{"compound": "ZnCdO2", "space_group": "P4/mmm", "method": "AM05", "remark": "doubtful", "density of states within about 0.2 eV of the Fermi level [states/eV per atom]": 0.041}
{"compound": "Ga2Er", "space_group": "P6/mmm", "method": "LDA", "density of states within about 0.2 eV of the Fermi level [states/eV per atom]": 4.571, "mean Fermi velocity [10⁵ m/s]": 0.668, "spin polarisation near the Fermi level [%]": -89.46, "largest spin moment on one atom [μB]": 2.415}